DFT results

| compound | space group | case | method | remark | result |
|---|---|---|---|---|---|
| monoclinic zirconium dioxide | P2₁/c, no. 14 | pair made of substitutional germanium on the zirconium site and interstitial fluorine, spin-1/2 center with charge 0 and roughly C1 symmetry | PBEsol on HSE06 geometries | a lower, rearranged state exists | net spin on all the F atoms 0.00 electrons; net spin on all the Ge atoms 0.00 electrons; net spin on all the O atoms 1.02 electrons; net spin on all the Zr atoms -0.02 electrons |
| α-cristobalite SiO₂(101) surface with 4.9 single silanol groups per nm² | - | band of the bend of OH bonded to Si (the highest in wavenumber of 3 such; one mode per cell) at the reacting site after the step Si-O-H* + HfCl4 → Si-O-HfCl3* + HCl (earlier: SiCl4 binds at O-H and loses Cl as HCl, then H2O replaces the grafted group's Cl with OH, releasing HCl (three times)), slab model with a cell area of 1.6 nm² | PBEsol | not checked against measurements; the product may have lower forms | infrared intensity (per cell, field normal to the surface) 9.3 km/mol |
| silicon (Si) | Fd3̄m, no. 227 | Si-site Be impurity at the Frank partial bounding an extrinsic stacking fault, Burgers vector 1/3⟨111⟩, line along ⟨110⟩, fault plane (111), core structure: 5/7 ring, with every atom fourfold, one defect per 15.4 Å of line | HSE06 on r²SCAN geometries | the same calculation in r2SCAN missed its lab check | binding energy to the dislocation (positive if they attract, Fermi level 0.19 eV above the valence band) 1.86 eV; binding energy to the dislocation (positive if they attract, Fermi level 0.8 eV above the valence band) 0.85 eV |
| ruthenium metal (Ru) | Fm3̄m, no. 225 | strained along the (111) plane normal, no lateral cell relaxation | RPBE | - | true tensile stress (at 1.2% tensile strain) 6.81 GPa; true tensile stress (at 3% tensile strain) 15.9 GPa |
| HiPr-amd adsorbed on Ni/Si-terminated NiSi(010) (axes b < a < c) | - | HiPr-amd: N,N'-diisopropylacetamidine | detailed balance with unit sticking on r²SCAN+rVV10//rev-vdW-DF2 | the same calculation in rev-vdW-DF2 missed its lab check on binding energies | log10 of the desorption rate constant in s⁻¹ (200 °C) -7.6; log10 of the desorption rate constant in s⁻¹ (300 °C) -2.7; log10 of the desorption rate constant in s⁻¹ (400 °C) 0.8 |
| rutile stannic oxide | P4₂/mnm, no. 136 | substitutional cobalt on the tin site, M_tot = 2 μ_B at q = +1, M_tot = 1 μ_B at q = 0 | r2SCAN | the spin is unsure; one charge would lose its carrier to a band; such energies were too low in their lab check | vertical emission energy if radiative (electron capture at charge +1) 1.30 eV; vertical photoionization energy (hole release from charge +1) 0.48 eV |
| CoCp(CO)2 adsorbed on Si-terminated CoSi2(111) precovered with 8.1 H per nm² | - | periodic surface cell of 1.49 square nanometres | r²SCAN+rVV10//rev-vdW-DF2 | the same calculation in rev-vdW-DF2 missed its lab check on clean surfaces; the layer has a lower arrangement that the search missed | adsorption energy (negative if bound) -1.26 eV |
| V_O near the interfaces of a HfO₂/SiO₂ bilayer on Si(001) | - | in amorphous SiO₂, 0.1 Å from interface 1, where the upper (001) face of Si meets SiO₂ | HISS | one site in one model; shallow levels aren't counted | stable charge across the gap of Si 0.00 e |
| hydroxylated (001) surface of anatase TiO₂ with 4.7 terminal OH groups per nm² | - | C atom (bonded to 2 O and C) of intact adsorbed EtCOOH, at a coverage of 0.78/nm² | r²SCAN+rVV10 | the real surface's full reconstruction is left out | shortest bond length C-O 1.26 Å; longest bond length C-O 1.27 Å; bond length C-C 1.50 Å; height above the adsorbate-free surface's top heavy atom 1.3 Å |
| perovskite SrZrO₃ supercell of 8 formula units with 1 Zr replaced by Mg and 1 O removed | - | minimum-energy configuration among those examined, symmetry P1, at zero applied stress | r²SCAN+rVV10 | not checked against measurements | effective coordination number of Zr 5.8; largest displacement of Zr from its ideal site 0.18 Å; mean bond length of Mg 2.039 Å; shortest bond of Mg 1.961 Å; effective coordination number of Mg 4.9; largest displacement of Mg from its ideal site 0.14 Å |
| amorphous multicomponent oxide with In, Ga and Zn cations in a mole ratio of 4:2:3 | - | O atom (bonded to 2 In and 1 Ga; 3.21 Å from the defect) at an O vacancy holding one H (charge -1; as H on metal; the missing O was bonded to 2 In and 1 Ga; nearest metals In at 1.8 Å, In at 1.8 Å, Ga at 2.1 Å, In at 3.1 Å and Ga at 3.2 Å) | LAK on r²SCAN geometries | such values missed their lab check; a learned potential made the glass; it may ionize in a larger cell; metals trap two of the electrons, and in HSE06 such forms are almost never as stable as charge +1 | quadrupole coupling C_Q of ¹⁷O 1.82 MHz |
| wurtzite aluminum nitride | - | pair made of substitutional calcium on the aluminum site and the aluminum vacancy, total magnetic moment 2 μB for q = -2 and 1 μB for q = -3, metastable configuration at q = -2 | DD-r²SCAN | the pair isn't bound at some charges; the carrier changes its orbital on the way; from an extrapolated curve; such barriers missed their lab check, and real ones can be far lower | classical capture barrier from the configuration-coordinate curves (electron capture at charge -2) 1.91 eV; classical capture barrier from the configuration-coordinate curves (hole capture at charge -3) 2.01 eV |